1. o-hafnia in Pca2_1, Hf-site Ta, overall spin moment 1 μB when the defect charge is -2, 0 μB when it is -3, metastable arrangement when it is -3: HISS (remark: one charge is never the lowest (negative U)) mass-weighted displacement ΔQ between the charge states (-2/-3) 9.13 amu^½ Å, largest displacement of an atom between the charge states (-2/-3) 0.53 Å
2. diamond cubic silicon, defect pair of a substitutional As impurity and a substitutional Se impurity, spin-polarized, total moment 0 μB at charge state +1 and 1 μB at charge state 0: DD-r2SCAN mass-weighted displacement ΔQ between the charge states (+1/0) 0.56 amu^½ Å, largest displacement of an atom between the charge states (+1/0) 0.03 Å